a stack of MoS2, MoS2 and WS2 (bottom to top) in AbA BcB AbA stacking, sites lettered from the bottom, anions in capitals, strained to a common lattice; rev-vdW-DF2 (remark: not checked against measurements); lattice constant: 3.166 Å; interlayer binding energy per interface: 22.63 meV/Å²; potential step (top vacuum minus bottom vacuum): 34.9 mV; out-of-plane 2D polarisation (positive upwards): 0.309 pC/m
bilayer of H-WSTe (S-W-Te from the bottom) on MoSe2 sliding from AbA BaB to AbA CbC stacking, sites lettered from the bottom, anions in capitals, strained to a common lattice; DFT-LDA (remark: not checked against measurements); lattice constant: 3.272 Å; change in the electrostatic potential step (top vacuum minus bottom vacuum): -43.0 mV; switchable P_2D (half the absolute change in vertical dipole per area): 0.190 pC/m; barrier to interlayer sliding (initial stacking AbA BaB): 26.01 meV per unit cell; area-normalised barrier to interlayer sliding from AbA BaB stacking: 2.806 meV/Å²; sliding barrier height (initial stacking AbA CbC): 8.27 meV per unit cell
In₂S₃ (monolayer, structure type α-In₂Se₃), at +4% biaxial strain, relaxed from a polar start, fourfold metal below and sixfold above; DFT-LDA (remark: not checked against measurements); lattice constant: 3.978 Å; thickness measured from the bottom atomic plane to the top atomic plane: 6.10 Å; height of the middle anion above the metals' mean: 0.420 Å; out-of-plane 2D polarisation (positive upwards): -12.93 pC/m; electric potential of the vacuum above relative to the vacuum below: -1.460 V; mean in-plane 2D stress (positive if tensile): 3.97 N/m
5-layer stack of BN in Ab Ba Ac Ba Ab stacking, sites lettered from the bottom, anions in capitals; r2SCAN+rVV10; lattice parameter fixed to that of the isolated monolayer: 2.498 Å
trilayer MoSe₂/MoSe₂/WSe₂ (AbA/BaB/AbA, bottom layer first), sites lettered from the bottom, anions in capitals, strained to a common lattice; r2SCAN+rVV10 (remark: not checked against measurements); lattice constant: 3.303 Å; equibiaxial strain in the MoSe₂ layer: 0.01 %; equibiaxial strain in the WSe₂ layer: -0.02 %; interlayer binding energy per interface: 22.09 meV/Å²; potential step (top vacuum minus bottom vacuum): 35.2 mV; out-of-plane 2D polarisation (positive upwards): 0.312 pC/m
bilayer of MoSSe (S-Mo-Se from the bottom) on MoSSe (Se-Mo-S from the bottom) sliding from AbA BaB to AbA CbC stacking, sites lettered from the bottom, anions in capitals; optB86b-vdW (remark: not checked against measurements); lattice parameter fixed to that of the isolated monolayer: 3.225 Å
5-layer stack of GaS in AbbA BccB CaaC AbbA BccB stacking, sites lettered from the bottom, anions in capitals; optB86b-vdW (remark: not checked against measurements); lattice parameter fixed to that of the isolated monolayer: 3.592 Å; interlayer binding energy per interface: 19.28 meV/Å²; potential step (top vacuum minus bottom vacuum): -62.5 mV; out-of-plane 2D polarisation (positive upwards): -0.553 pC/m
few-layer H-MoTe₂ (3 layers, AbA CaC AbA stacking order), sites lettered from the bottom, anions in capitals; rev-vdW-DF2 (remark: not checked against measurements); lattice parameter fixed to that of the isolated monolayer: 3.523 Å; interlayer binding energy per interface: 22.70 meV/Å²; potential step (top vacuum minus bottom vacuum): 0.0 mV; out-of-plane 2D polarisation (positive upwards): 0.000 pC/m
AbA-BaB-AbA polytype of 3-layer WSe₂, sites lettered from the bottom, anions in capitals; r2SCAN+rVV10; lattice parameter fixed to that of the isolated monolayer: 3.303 Å
untwisted (0°) bilayer InSe under in-plane interlayer translation from AbbA BccB to AbbA CaaC, under a vertical pressure of 4 GPa, sites lettered from the bottom, anions in capitals; rev-vdW-DF2 (remark: not checked against measurements); lattice parameter fixed to that of the isolated monolayer: 4.035 Å; change in the electrostatic potential step (top vacuum minus bottom vacuum): 27.2 mV; switchable P_2D (half the absolute change in vertical dipole per area): 0.120 pC/m; C11 (2D, monolayer): 51.9 N/m; C12 (2D, monolayer): 13.9 N/m
a bilayer of WSSe (S-W-Se from the bottom) on WSe2 sliding from AbA BcB to AbA CaC stacking, sites lettered from the bottom, anions in capitals, strained to a common lattice; optB86b-vdW (remark: not checked against measurements); lattice constant: 3.262 Å; change in the electrostatic potential step (top vacuum minus bottom vacuum): 121.5 mV; switchable P_2D (half the absolute change in vertical dipole per area): 0.538 pC/m
a 4-layer stack of MoSe2 in AbA BcB AbA BaB stacking, sites lettered from the bottom, anions in capitals; optB86b-vdW (remark: not checked against measurements); lattice parameter fixed to that of the isolated monolayer: 3.291 Å; interlayer binding energy per interface: 25.10 meV/Å²; potential step (top vacuum minus bottom vacuum): -0.3 mV; out-of-plane 2D polarisation (positive upwards): -0.003 pC/m
an antiparallel bilayer of boron phosphide on WS2 sliding from AbA Ba to AbA Cb stacking, sites lettered from the bottom, anions in capitals, strained to a common lattice; r2SCAN+rVV10 (remark: not checked against measurements); lattice constant: 3.186 Å; equibiaxial strain in the WS₂ layer: 0.40 %; biaxial strain of the boron phosphide layer: -0.40 %; change in the electrostatic potential step (top vacuum minus bottom vacuum): 121.2 mV; switchable P_2D (half the absolute change in vertical dipole per area): 0.536 pC/m; interlayer binding energy (in AbA Cb stacking): 19.94 meV/Å²
R-type 2L-WS₂ in a sliding-induced stacking transition from AbA BcB to AbA CaC, under a vertical pressure of 1 GPa, sites lettered from the bottom, anions in capitals; DFT-LDA (remark: not checked against measurements); lattice parameter fixed to that of the isolated monolayer: 3.131 Å; change in the electrostatic potential step (top vacuum minus bottom vacuum): 196.1 mV; switchable P_2D (half the absolute change in vertical dipole per area): 0.868 pC/m; activation energy for interlayer sliding: 24.81 meV per unit cell; sliding energy barrier per unit area: 2.923 meV/Å²; τ_max for interlayer sliding: 824 MPa
a bilayer of WSSe (Se-W-S from the bottom) on MoSSe (S-Mo-Se from the bottom) sliding from AbA BaB to AbA CbC stacking, sites lettered from the bottom, anions in capitals, strained to a common lattice; DFT-LDA (remark: not checked against measurements); lattice constant: 3.186 Å; change in the electrostatic potential step (top vacuum minus bottom vacuum): -7.8 mV; switchable P_2D (half the absolute change in vertical dipole per area): 0.035 pC/m; barrier to interlayer sliding (initial stacking AbA BaB): 41.85 meV per unit cell; area-normalised barrier to interlayer sliding from AbA BaB stacking: 4.760 meV/Å²; sliding barrier height (initial stacking AbA CbC): 0.75 meV per unit cell
antiparallel bilayer of GaS on H-MoTe2 sliding from AbA BaaB to AbA CbbC stacking, sites lettered from the bottom, anions in capitals, strained to a common lattice; optB86b-vdW (remark: not checked against measurements); lattice constant: 3.555 Å; change in the electrostatic potential step (top vacuum minus bottom vacuum): 5.6 mV; switchable P_2D (half the absolute change in vertical dipole per area): 0.025 pC/m
stack of α-In2Se3 (fourfold side down), α-In2Se3 (fourfold side down) and α-In2Se3 (fourfold side up) (bottom to top) in AbBcA CaAbC BaCcB stacking, sites lettered from the bottom, anions in capitals; optB86b-vdW (remark: not checked against measurements); lattice parameter fixed to that of the isolated monolayer: 4.047 Å
antiparallel bilayer of WSi2N4 sliding from AbBcBbA BaAcAaB to AbBcBbA CbBaBbC stacking, sites lettered from the bottom, anions in capitals; r2SCAN+rVV10; lattice parameter fixed to that of the isolated monolayer: 2.895 Å
AbA-BaB-AbA polytype of 3-layer MoS₂, sites lettered from the bottom, anions in capitals; rev-vdW-DF2 (remark: not checked against measurements); lattice parameter fixed to that of the isolated monolayer: 3.163 Å; interlayer binding energy per interface: 22.74 meV/Å²; potential step (top vacuum minus bottom vacuum): 0.0 mV; out-of-plane 2D polarisation (positive upwards): 0.000 pC/m
AP-stacked bilayer SnSe₂ along the sliding path from AbC AcB to AbC BaC, under a vertical pressure of 1 GPa, sites lettered from the bottom, anions in capitals; r2SCAN+rVV10 (remark: not checked against measurements); lattice parameter fixed to that of the isolated monolayer: 3.816 Å; change in the electrostatic potential step (top vacuum minus bottom vacuum): -50.9 mV; switchable P_2D (half the absolute change in vertical dipole per area): 0.226 pC/m; activation energy for interlayer sliding: 30.59 meV per unit cell; sliding energy barrier per unit area: 2.426 meV/Å²; τ_max for interlayer sliding: 549 MPa
bilayer of α-In2Se3-type Ga2Se3 (fourfold side down) sliding from AbBcA BcCaB to AbBcA CaAbC stacking, sites lettered from the bottom, anions in capitals; r2SCAN+rVV10; lattice parameter fixed to that of the isolated monolayer: 3.776 Å
parallel bilayer of WSi2N4 on MoSi2N4 sliding from AbBcBbA BcCaCcB to AbBcBbA CaAbAaC stacking, sites lettered from the bottom, anions in capitals, strained to a common lattice; r2SCAN+rVV10 (remark: not checked against measurements); lattice constant: 2.893 Å; equibiaxial strain in the MoSi₂N₄ layer: 0.07 %; equibiaxial strain in the WSi₂N₄ layer: -0.07 %; change in the electrostatic potential step (top vacuum minus bottom vacuum): -264.1 mV; switchable P_2D (half the absolute change in vertical dipole per area): 1.169 pC/m; interlayer binding energy (in AbBcBbA CaAbAaC stacking): 26.87 meV/Å²
single-layer GaS topped by a parallel PtS₂ monolayer that slides to take the stacking sequence from AbbA BcA to AbbA CaB, sites lettered from the bottom, anions in capitals, strained to a common lattice; DFT-LDA (remark: not checked against measurements); lattice constant: 3.525 Å; change in the electrostatic potential step (top vacuum minus bottom vacuum): 174.9 mV; switchable P_2D (half the absolute change in vertical dipole per area): 0.774 pC/m; sliding barrier (out of AbbA BcA stacking): 22.11 meV per unit cell; sliding barrier per area (out of AbbA BcA stacking): 2.054 meV/Å²; sliding barrier (out of AbbA CaB stacking): 17.10 meV per unit cell
antiparallel bilayer of boron phosphide on MoS2 sliding from AbA Ba to AbA Cb stacking, sites lettered from the bottom, anions in capitals, strained to a common lattice; DFT-LDA (remark: not checked against measurements); lattice constant: 3.152 Å; change in the electrostatic potential step (top vacuum minus bottom vacuum): 148.5 mV; switchable P_2D (half the absolute change in vertical dipole per area): 0.658 pC/m; sliding barrier (out of AbA Cb stacking): 31.22 meV per unit cell; sliding barrier per area (out of AbA Cb stacking): 3.629 meV/Å²; sliding barrier (out of AbA Ba stacking): 0.37 meV per unit cell